Within PBE0-D3(BJ)//ωB97X-D3(BJ), the gas-phase ion-pair formation e⁻ + SiMe(OEt) → Si(OEt)⁺ + CH3⁻ + e⁻ (remark: not checked against measurements) is found to have a thermochemical threshold energy at 0 K of 9.35 eV.
Ag_5 cluster on the bare TiN(111) surface with Ti as the outermost layer (not reacted with the substrate) was studied in DFT-PBEsol (remark: the same calculation in r2SCAN+rVV10 missed its lab check; the slab's magnetism may be an artefact), where its energy of the heaped or upright form less the flat-lying form equals 1.12 eV.
GaN (wurtzite), Zn content 8.33% and Nb content 4.17% of cation sites (cell relaxed to zero stress, single Ga₄₂Zn₄Nb₂N₄₈ SQS, all units switched together via the layered hexagonal phase) was studied in DFT-r2SCAN (remark: the same calculation in r2SCAN+rVV10 missed its lab check; real films switch at far lower fields), where its intrinsic coercive field from the path's steepest slope (forward) equals 32.5 MV/cm and its intrinsic coercive field from the path's steepest slope (backward) equals 33.3 MV/cm.
Within r²SCAN+rVV10, isolated Ni atom on a suspended pristine 1T-PtSe₂ monolayer (saddle-point geometry for through-sheet diffusion) is found to have a deformation energy of the sheet of 3.71 eV.
an intermediate in the gas-phase exchange of ligands between NbBr₅ and Al(C₂H₅)₃ to give Nb(C₂H₅)Br₄ and Al(C₂H₅)₂Br (on the singlet surface, new bonds made with the old ones still present) was studied in r²SCAN-D4//ωB97X-D3(BJ) (remark: not checked against measurements), where its enthalpy at 298 K relative to the separated reactants equals -65.4 kJ/mol.
Within r²SCAN+rVV10, SrTiO₃ (perovskite) ((110) film, -0.5% biaxial epitaxial strain, Cm phase, apc ≤ bpc) (remark: not checked against measurements; functionals disagree on whether it's polar; the cell is polar, so this may be a frozen ferroelectric's response; its symmetry isn't settled; omits the quantum motion that keeps real SrTiO3 non-polar) is found to have an ionic polarization from formal charges of 4.5 μC/cm².
The reaction HfI4 → HfI4* (between the inhibitors) at a full inhibitor layer of bis(dimethylamino)dimethylsilane (bound by SiMe2(NMe2)2 → SiC4H12N* + C2H6N*; 1.3 per nm²) on bare W(110) surface (slab cell with a surface area of 1.48 nm²) was studied in rev-vdW-DF2//r²SCAN+rVV10 (remark: not checked against measurements; the inhibitors move aside, over an unknown barrier; the top may be a constrained point on the way into the layer), where its transition-state energy (relative to the separated reactants) equals 0.75 eV and its activation barrier (from the adsorbed state) equals 1.25 eV.
Within r²SCAN+rVV10 on rescaled rev-vdW-DF2 geometries, substitutional Si at the Ni site 2.1 Å below the Al/Ni-terminated NiAl(110) surface (remark: the same calculation in rev-vdW-DF2 missed its lab check on pure metals) is found to have a substitution energy (Si taken from solid Si, Ni returned to ferromagnetic solid Ni) of 1.63 eV and a segregation energy (from the like site 4.2 Å deep, negative if this site is favored) of -0.59 eV.
Within r²SCAN+rVV10 with HSE06 band edges, a nickel interstitial (Niᵢ) in wurtzite cadmium sulfide (atoms exchanged with reservoirs of the pure elements) (remark: a lower state may be missing; not checked against measurements) is found to have a formation energy with Fermi level in mid gap of 1.16 eV and a most stable charge with Fermi level in mid gap of 1 e.
Within DFT-r2SCAN, an O atom (neighbours Zn at 1.91 Å (which has 4 O), Zn at 1.95 Å (4 O), Zn at 1.96 Å (5 O), Zn at 2.34 Å (5 O)) in amorphous indium gallium zinc oxide with an atomic ratio of In:Ga:Zn = 5:1:6 (undefected host, quenched structure no. 1) (remark: not checked against measurements; a learned potential made the glass) is found to have an initial-state O 1s binding-energy shift (relative to its element's mean in the defect-free film) of -0.48 eV.
Within rev-vdW-DF2//r²SCAN+rVV10, hydroxylated m-HfO₂(001) (7.6 bridging OH/nm²) after adsorption of 1.9 HCl/nm² (A = 1.05 nm² per surface cell) is found to have a shift of the vacuum level from the unmodified surface (against the potential deep in the slab) of 0.43 eV.
Within RPBE, CH₂ on Ir(111) precovered with 0.25 ML O in fcc sites, (2×2) cell (undissociated, 0.98 molecules/nm²) (remark: partly dissociated, with a bond stretched by over 18%; at best metastable, as a reacted form is lower in r2SCAN+rVV10) is found to have a shortest bond from adsorbate C to surface Ir of 2.03 Å.
Within DFT-r2SCAN, a Zn atom (neighbours O at 1.89, 1.97 and 2.07 Å; H at 1.62 Å; nearest metal Zn at 2.62 Å; 1.62 Å from the defect) at an O vacancy holding two H (charge 0; as two H on metals; the missing O was bonded to 2 In, 1 Ga and 1 Zn; nearest metals In at 2.1 Å, In at 2.1 Å, Ga at 2.3 Å, Zn at 2.8 Å and Ga at 3.3 Å) in amorphous indium gallium zinc oxide with an atomic ratio of In:Ga:Zn = 3:1:2 (remark: such values missed their lab check; a learned potential made the glass; includes a lasting rearrangement of the glass) is found to have a quadrupole coupling C_Q of ⁶⁷Zn of 35.4 MHz and a field-gradient asymmetry η of 0.27.
Within RPBE//r²SCAN+rVV10, the reaction ZnH2* → Zn vacancy + ZnH2(g) at a top Zn atom (originally bonded to 4 F and 1 O) on fluorinated w-ZnO(10-10) (11.9 F/nm²) (A = 1.34 nm² per surface cell) (remark: not checked against measurements; a state may be metastable; the surface is metastable, as it has a lower form) is found to have a desorption energy of the etch product of 1.13 eV.
Within transition-state theory on HSE06-D3(BJ)//r²SCAN+rVV10, MoCl5 adsorbed on a full inhibitor layer of dichlorodimethylsilane (bound by SiMe2Cl2 + H* → SiC2H6Cl* + HCl; 3.6 per nm²) on amorphous Al₂O₃ with 7.2 OH/nm² (slab cell with a surface area of 1.11 nm²) (remark: not checked against measurements; one patch of a glass that a learned potential made; the slab has a lower form; with estimated vibrations) is found to have a log10 of the rate constant of molecular desorption in s⁻¹ (250 °C) of 11.8 and a log10 of the rate constant of molecular desorption in s⁻¹ (400 °C) of 12.9.
Within CCSD(T)//ωB97X-D3(BJ), the dissociation of gaseous Si₂H₅(NiPr₂) into NiPr₂ and Si₂H₅ (parent molecule: (diisopropylamino)disilane) (remark: not checked against measurements) is found to have a bond dissociation energy at 0 K of 3.65 eV.
Al₅Rh₂ [P6₃/mmc] was studied in RPBE//rev-vdW-DF2 (remark: not checked against measurements), where its harmonic free energy of formation at 200 °C equals -0.712 eV/atom, its harmonic free energy of formation at 300 °C equals -0.709 eV/atom and its harmonic free energy of formation at 400 °C equals -0.706 eV/atom.
the gas-phase reaction Si(OH)4 → Si(OH)3 + OH was studied in a collision-limit estimate on ωB97M-V//PBE0-D3(BJ) (remark: not checked against measurements), where its log10 of an upper bound on the high-pressure rate constant in s⁻¹ (200 °C) equals -44.7, its log10 of an upper bound on the high-pressure rate constant in s⁻¹ (300 °C) equals -33.6 and its log10 of an upper bound on the high-pressure rate constant in s⁻¹ (400 °C) equals -25.9.
Within DFT-r2SCAN, an O atom (bonded to 2 In and 2 Ga; to 1 In and 2 Ga without the defect; 2.60 Å from the defect) at interstitial H (charge +1; as a hydroxyl; nearest metals In at 2.6 Å, Ga at 2.8 Å, In at 2.8 Å, Ga at 3.0 Å and Ga at 3.0 Å) in amorphous ternary oxide containing indium and gallium in a mole ratio of 1 to 1 (remark: not checked against measurements; a learned potential made the glass; without the cell's charged background, about 0.2 eV higher per unit of positive charge; with the core hole its sign may differ) is found to have an initial-state O 1s binding-energy shift (relative to its element's mean in the defect-free film) of 0.57 eV and an initial-state O 1s binding-energy shift (relative to the same atom without the defect) of 0.08 eV.
The vacancy–zinc complex (VO–ZnGa) in InGaZnO₄ (IGZO) [P2/m] (cation-ordered structure, O site coordinated by 2 Ga + 2 Zn (mean distance 1.99 Å), total magnetic moment 1 μB for q = 0 and 0 μB for q = -1) was studied in HISS (remark: one charge is never the lowest (negative U); this method missed its lab check), where its transition level above valence band (0/-1) equals 3.59 eV and its transition level below conduction band (0/-1) equals 0.46 eV.
An In atom (bonded to 6 O; 3.76 Å from the defect) at an O vacancy holding one H (charge -1; as H on metal; the missing O was bonded to 4 In; nearest metals In at 1.9 Å, In at 2.2 Å, In at 2.3 Å, In at 2.7 Å and Zn at 2.9 Å) in amorphous In-Zn oxide (In:Zn = 1:2) was studied in LAK on r²SCAN geometries (remark: such values missed their lab check, which had only other elements; a learned potential made the glass; it may ionize in a larger cell; metals trap two of the electrons, and in HSE06 such forms are almost never as stable as charge +1), where its quadrupole coupling C_Q of ¹¹⁵In equals 332 MHz.
The reaction Si-O + H2 → Si-H + H-O of one molecule with one Si-O bond in FSG (SiOF) with 7 at.% F (modeled as Si₃₆F₈O₆₈) (attack on Si bonded to 1 F and 3 O, at one 1.62 Å bond chosen for a low-energy TS, the leaving O linking 2 Si at 135°) was studied in PBE0-D3(BJ) on r²SCAN+rVV10 geometries (remark: the same calculation in r2SCAN+rVV10 missed its lab check on reaction energies; the glass is a bond-switching model), where its reaction energy (from the free gas and the empty glass, negative if favourable) equals 0.75 eV.
a single Cr atom on unsupported monolayer hexagonal BN with one B vacancy at 6% equibiaxial tensile strain (relaxed adsorbed position, 71 atoms per periodic cell of the sheet) was studied in r²SCAN+rVV10, where its highest filled level relative to the vacuum (on the atom's side) equals -5.42 eV and its lowest empty level relative to the vacuum (on the atom's side) equals -2.98 eV.
Within PBEsol (partly with r²SCAN force constants) + T-matrix and Boltzmann transport, an iron interstitial (Feᵢ) in 4H-silicon carbide [P6₃mc] (4H polytype, neutral charge state, 2 unpaired electrons, defect concentration 1 × 10²⁰ cm⁻³) (remark: the same calculation in r2SCAN missed its lab check; leaves out scattering by the defect's spin or reorientation; from a small supercell, whose images affect the defect strongly; rough, as its distortion may be an artifact of one k-point) is found to have a lattice thermal conductivity at 300 K (perpendicular to c) of 156 W/(m K) and a lattice thermal conductivity at 300 K (along c) of 141 W/(m K).
phenol adsorbed on hydroxylated monoclinic ZrO2(-111), with 4.5 bridging OH per nm² (undissociated, 0.75 molecules/nm²) was studied in r²SCAN+rVV10 (remark: at best metastable, as a reacted form is lower in r2SCAN+rVV10; a bond of the surface opens), where its net Bader charge on the adsorbate equals -0.02 e and its vacuum level shift on adsorption equals -0.06 eV.
AlN (wurtzite), Ca content 25% and Si content 25% of cation sites (stress-free, Al₂₄Ca₁₂Si₁₂N₄₈ SQS supercell, one configuration) was studied in DFT-HSE06, where its longitudinal sound speed along c at open circuit equals 9.14 km/s.
A C atom (bonded to H and 2 C; one of 3 alike) of intact adsorbed pyridine on bare Cu(111) (coverage 1.14 per nm²) was studied in PBEsol ΔSCF on r²SCAN+rVV10 geometries (remark: not checked against measurements; a charge-transfer final state, so the main line may lie higher), where its core-level C 1s binding-energy shift (relative to C bonded to H and 2 C in gaseous pyridine, 1.39 and 1.39 Å from its heavy neighbours, after adding the adsorbate-free surface's work function) equals -0.86 eV.
Within ωB97X-D3(BJ), gaseous CrBr (name: chromium monobromide) is found to have a zero-point energy of 0.018 eV and a harmonic wavenumber of 296 cm-1.
Within DD-RSH-CAM, P on Zr's site in ZrSiO4 [I41/amd] (remark: this method missed its lab check) is found to have a transition level above valence band (+1/-1) of 3.72 eV and a transition level below conduction band (+1/-1) of 4.26 eV.
Within RPBE//rev-vdW-DF2, Ni/Si-terminated NiSi(111) with adsorbed cyclo-CH(SiH₂)CHCHCHCH (remark: the same calculation in rev-vdW-DF2 missed its lab check) is found to have a formation energy (against SiH4(g), CH4(g) and H2(g)) of 6.03 eV.
the gas-phase reaction W(NH2)6 → W(NH2)5 + NH2 was studied in a collision-limit estimate on ωB97M(2)//PBE0-D3(BJ) (remark: not checked against measurements), where its log10 of an upper bound on the high-pressure rate constant in s⁻¹ (200 °C) equals -4.9, its log10 of an upper bound on the high-pressure rate constant in s⁻¹ (300 °C) equals -0.5 and its log10 of an upper bound on the high-pressure rate constant in s⁻¹ (400 °C) equals 2.6.
Within RPBE//rev-vdW-DF2, the reaction PtF6(g) + 5/2 SiH2Cl2(g) → PtSi(s) + 3/2 SiF4(g) + 5 HCl(g) (remark: this method missed its lab check, putting depositions too far uphill) is found to have an electronic reaction energy of -13.25 eV, a reaction free energy with each gas at 1 bar (200 °C) of -14.93 eV, a reaction free energy with each gas at 1 bar (300 °C) of -15.27 eV and a reaction free energy with each gas at 1 bar (400 °C) of -15.61 eV.